Simulation summary

Crystal	Symmetry	Theory	Density of states within about 0.2 eV of the Fermi level [states/eV per atom]
Hf3ZrN3	R3m	r2SCAN+D3(BJ)-ATM	0.574
ScO2	P-1, No. 2	LDA	0.318